Simulation summary

Compound  Case  Method  Remark  Initial-state In 1s core-level binding energy shift relative to the In average in the defect-free film [eV]  Initial-state contribution to the In 1s binding energy shift, referenced to the same atom with no defect present [eV]
amorphous InGaZnO4 (cooled at 270 K/ps)  In atom (bonded to 4 O and 1 H; to 6 O without the defect; 1.92 Å from the defect) at an O vacancy holding one H (charge -1; as H on metal; the missing O was bonded to 1 In, 1 Ga and 2 Zn; nearest metals Zn at 1.7 Å, Zn at 1.8 Å, Ga at 1.8 Å, In at 2.6 Å and Zn at 3.3 Å)  r2SCAN  not checked against measurements; a learned potential made the glass; it may ionize in a larger cell; metals trap two of the electrons, and in HSE06 such forms are almost never as stable as charge +1; without the cell's charged background, about 0.2 eV higher per unit of positive charge; with the core hole its sign may differ  0.50  0.28